Simulation summary

Calculations on Cu₂ScAlO₄ [P-3m1] with DFT-PBEsol yield an average electron effective mass of 0.60 m_e. With DFT-PBE, we obtain for HfZr3S8 [C2/c] an average electron effective mass of 0.76 m_e. With DFT (LDA), we obtain for HfZrSnS₆ [P3m1] ((0001) biaxial strain, ε = -2%) an average electron effective mass of 0.44 m_e. Calculations on GeSb2Se4 [R3m] with rev-vdW-DF2 (remark: doubtful: the gap is so narrow that the bands may be inverted) yield an average electron effective mass of 0.15 m_e. Calculations on cadmium(II) carbonate [R-3c] (fixed MgCO₃ cell) with PW91 yield an average electron effective mass of 0.92 m_e. With DFT (LDA), we obtain for GaAlBN3 [Cm] (at 16 GPa) an average electron effective mass of 0.57 m_e. Calculations on ordered ScSbSe₁.₅Te₁.₅ [Cm] with r2SCAN+rVV10 (remark: doubtful) yield an average electron effective mass of 1.13 m_e. With DFT-PBEsol, we obtain for ordered In₀.₄Ga₀.₆N [C2] an average electron effective mass of 0.06 m_e.